α-cristobalite SiO2(101) with 4.9 single silanols per nm², band of the Hf-Cl stretch of Cl bonded to Hf (one mode per cell) at the reacting site after the step Zr-O-H* + HfCl4 → Zr-O-HfCl3* + HCl (earlier: ZrCl4 binds at O-H and loses Cl as HCl, then H2O replaces the grafted group's Cl with OH, releasing HCl (three times)), 1.6 nm² cell
functional: r²SCAN+rVV10
remark: the product may have lower forms; less sure, as it couples to atoms that were held
relative contribution of the named vibration to the band: 65 %

hydroxylated α-Al2O3(0001) (15.3 bridging OH/nm²), band of the skeletal bend at C bonded to three C and Ru (the lower in wavenumber of 2 such; one mode per cell) at the reacting site after the step O-H* + Ru(EtCp)2 → O-Ru(EtCp)* + EtCpH, 1.4 nm² surface cell
functional: r²SCAN+rVV10
remark: the product may have lower forms
relative contribution of the named vibration to the band: 31 %

amorphous InGaZnO4 with 6.9 OH per nm², band of the bend of OH bonded to Ga and W (mixed with the W-F stretch of F bonded to W; the lower in wavenumber of 2 such; one mode per cell) at the reacting site after the step O-H* + WF6 → O-WF5* + HF, 1.2 nm² cell
functional: r²SCAN+rVV10
remark: one small patch, and a learned potential made the glass; the product may have lower forms
relative contribution of the named vibration to the band: 43 %

(0001)-oriented β-Si3N4 with 6.0 NH2 and 6.0 NH surface species per nm², band of the rock of NH2 bonded to Si (mixed with the motion of the slab's own bonds; one mode per cell) at the reacting site before the step N-Hf(NH2)(NMe2)2* + NH3 → N-Hf(NH2)2(NMe2)* + HNMe2 (earlier: Hf(NMe2)4 binds at N-H and loses NMe2 as HNMe2, then NH3 replaces the grafted group's NMe2 with NH2, releasing HNMe2), 1.5 nm² surface cell
functional: r²SCAN+rVV10
relative contribution of the named vibration to the band: 57 %